First-principles data

Q: What does PET-OMat-S (machine-learned potential) give for In4Al2NAs5 (No. 156) (under 4.5 GPa pressure)?
A: The mean atomic volume is 23.5 Å³/atom.

Task: estimate the PBEsol result for ordered Ta0.5Nb0.5As0.5P0.5 (No. 8).
Answer: mean atomic volume 16.3 Å³/atom